Computed values

| compound | space group | case | experimental value | theory | calculated band gap [eV] |
|---|---|---|---|---|---|
| K5CuSb2 | R-3m | (10-10)-oriented surface, slab thickness = 8.5 Å | - | DFT-r2SCAN | 0.00 |
| Cs3PtO4 | I4/mmm | (100)-oriented surface, slab thickness = 6.7 Å | - | DFT-HSE06 | 0.00 |
| ZrGe2N4 | I-42d | - | - | DFT-HSE06 | 3.99 |
| ε-Ti2N | P42/mnm | (001)-oriented surface, slab thickness = 4.5 Å | - | DFT-PBEsol | 0.00 |
| Y2NiF8 | C2/m | (001)-oriented surface, slab thickness = 8.6 Å | - | HSEsol | 6.00 |
| GdFe2B2 | I4/mmm | (101)-oriented surface, slab thickness = 13.4 Å | - | DFT-HSE06 | 0.00 |
| Ba2AgO4 | I4/mmm | (001)-oriented surface, slab thickness = 6.4 Å | - | optB86b-vdW | 0.00 |
| scheelite-type LuPO4 | - | (001)-oriented surface, slab thickness = 8.2 Å | bulk LuPO4 (I41/amd): band gap 8.27 eV (approximate) | DFT-r2SCAN | 5.66 |